First-principles data

rutile (titanium(IV) oxide), H$_{\mathrm{i}}$–Al$_{\mathrm{Ti}}$ pair, charge -1, spin 1/2, about C1 symmetry, nucleus: O with 3 Ti at 1.87 to 2.03 Å, 2.03 Å from the atom with the most spin, the lower in isotropic coupling's size of 2 such
functional: HSE
remark: the sign means little, as η is near 1
quadrupole coupling eQVzz/h of ¹⁷O: 1.37 MHz
field-gradient asymmetry η: 0.91

monoclinic zirconium oxide (P2$_1$/c, monoclinic), C$_{\mathrm{O}}$–C$_{\mathrm{O}}$ pair, charge +1, spin 1/2, on the O site with 3 Zr at a mean 2.09 Å and the O site with 3 Zr at a mean 2.09 Å, about C1 symmetry, nucleus: O with 4 Zr at 2.12 to 2.31 Å, 3.69 Å from the atom with the most spin
functional: r²SCAN on HSE06 geometries
quadrupole coupling eQVzz/h of ¹⁷O: 0.69 MHz
net spin on the atom (in its Voronoi cell): 0.018 electrons

rock salt magnesium monoxide, Re$_{\mathrm{Mg}}$, charge +3, spin 1, about D4h symmetry, nucleus: O with 1 Re at 1.95 Å and 5 Mg at 2.18 to 2.34 Å, 1.95 Å from the atom with the most spin, mean of 4 alike
functional: r²SCAN on HSE06 geometries
quadrupole coupling eQVzz/h of ¹⁷O: 2.55 MHz
net spin on the atom (in its Voronoi cell): 0.070 electrons

monoclinic HfO2 (P21/c), Ti on Hf's site next to interstitial O, charge -1, spin 1/2, about C1 symmetry, nucleus: O with 3 Hf at 2.04 to 2.15 Å, 2.53 Å from the atom with the most spin
functional: r²SCAN on HSE06 geometries
remark: this charge is never the stable one
quadrupole coupling eQVzz/h of ¹⁷O: 0.78 MHz
net spin on the atom (in its Voronoi cell): 0.037 electrons

ordered Hf$_{0.5}$Zr$_{0.5}$O$_2$ (Pc, monoclinic), W$_{\mathrm{Hf}}$–Al$_{\mathrm{Hf}}$ pair, polar orthorhombic phase, Hf and Zr in alternate (001) planes, charge 0, spin 1/2, about C1 symmetry, nucleus: O with 1 W at 1.94 Å, 1 Zr at 2.21 Å and 1 Hf at 2.24 Å, 1.94 Å from the atom with the most spin
functional: r²SCAN on HSE06 geometries
quadrupole coupling eQVzz/h of ¹⁷O: 3.63 MHz
net spin on the atom (in its Voronoi cell): 0.064 electrons

alpha-quartz SiO2 (P3221), Te on O's site, charge +1, spin 1/2, about C1 symmetry, nucleus: O with 2 Si at 1.62 to 1.63 Å, 3.13 Å from the atom with the most spin
functional: r²SCAN on HSE06 geometries
quadrupole coupling eQVzz/h of ¹⁷O: -5.37 MHz
net spin on the atom (in its Voronoi cell): 0.024 electrons

alpha-Al2O3 (R-3c), Zn on Al's site next to interstitial H, charge +1, spin 1/2, about C1 symmetry, nucleus: O with 4 Al at 1.88 to 2.04 Å, 2.45 Å from the atom with the most spin
functional: r²SCAN on HSE06 geometries
quadrupole coupling eQVzz/h of ¹⁷O: -1.35 MHz
net spin on the atom (in its Voronoi cell): 0.179 electrons

beta-gallia (C2/m, monoclinic), Li$_{\mathrm{i}}$–Zn$_{\mathrm{Ga}}$ pair, charge +1, spin 1/2, on the Ga site with 4 O at a mean 1.84 Å, about C1 symmetry, nucleus: O with 2 Ga at 1.90 to 2.01 Å and 1 Zn at 1.92 Å, with the most spin
functional: r²SCAN on HSE06 geometries
quadrupole coupling eQVzz/h of ¹⁷O: -6.19 MHz
net spin on the atom (in its Voronoi cell): 0.550 electrons

cubic yttrium(III) oxide, Vac$_{\mathrm{Y}}$–N$_{\mathrm{O}}$ pair, charge +1, spin 1/2, on the Y site with 6 O at a mean 2.28 Å, about C1 symmetry, nucleus: O with 4 Y at 2.27 to 2.33 Å, 3.84 Å from the atom with the most spin, mean of 2 alike
functional: r²SCAN on HSE06 geometries
quadrupole coupling eQVzz/h of ¹⁷O: -0.91 MHz
net spin on the atom (in its Voronoi cell): 0.007 electrons

HfSiO$_4$ (hafnium(IV) silicate) (I4$_1$/amd, tetragonal), Hf-site vanadium, charge -1, spin 1, about Cs symmetry, nucleus: O with 1 Si at 1.62 Å, 1 Hf at 2.10 Å and 1 V at 2.28 Å, 2.28 Å from the atom with the most spin
functional: HSE
remark: the sign means little, as η is near 1
quadrupole coupling eQVzz/h of ¹⁷O: 3.01 MHz
field-gradient asymmetry η: 0.92

hexagonal lanthanum(III) oxide, H$_{\mathrm{i}}$–Vac$_{\mathrm{O}}$ pair, charge -3, spin 1, on the O site with 4 La at a mean 2.39 Å, about C3v symmetry, nucleus: O with 4 La at 2.34 to 2.43 Å, 2.39 Å from the atom with the most spin, mean of 6 alike
functional: r²SCAN on HSE06 geometries
remark: not fully relaxed
quadrupole coupling eQVzz/h of ¹⁷O: 0.64 MHz
net spin on the atom (in its Voronoi cell): 0.045 electrons

InGaZnO4 (P2/m), Rh on Ga's site, Ga and Zn ordered in rows, charge -1, spin 1/2, about Cs symmetry, nucleus: O with 1 Ga at 1.81 Å, 2 Zn at 1.95 to 2.19 Å and 1 Rh at 2.09 Å, 2.09 Å from the atom with the most spin, mean of 2 alike
functional: r²SCAN on HSE06 geometries
quadrupole coupling eQVzz/h of ¹⁷O: 4.09 MHz
net spin on the atom (in its Voronoi cell): 0.029 electrons